Calculated properties

MnS2 (P6_3mc) | optPBE-vdW | magnetization M 0.99 μB per atom
Al5GaP5As (Pmm2), +2.25% shear strain between [001] and [010] | GLLB-SC | electron effective mass m* 0.34 mₑ
Ni3AlZn2Ga (C2/m), -1.6% biaxial strain in the (010) plane | DFT-r2SCAN | largest Zn–ligand distance in the first coordination shell 2.453 Å | ε⊥ (normal to the (010) plane) 1.157 %
NbRu4Al3 (I4/mmm) | PET-MAD-S 1.6 (machine-learned potential) | aggregate shear-wave velocity VS 3.562 km s⁻¹ | Debye characteristic temperature from elastic data 490.2 K